Simulation summary

NbAs2(001)/hexagonal GaN(10-10) by r²SCAN+rVV10 with HSE06 band edges (remark: this method failed a lab check: a barrier's change between two metals on one substrate) -> Schottky barrier to the conduction band 1.15 eV, Schottky barrier to the valence band 2.05 eV
NiSi2(110)–1L antimonene interface by r²SCAN+rVV10 with HSE06 band edges (remark: this method failed a lab check: a barrier's change between two contacts, against spectra) -> Schottky barrier to the conduction band 0.725 eV, Schottky barrier to the valence band 0.745 eV